Simulation summary

compound, functional, static ε_r, experimental value
tetragonal zirconium dioxide, r²SCAN, 55, "static permittivity 26 (tetragonal, ceramic, 298 K, at 100 kHz)"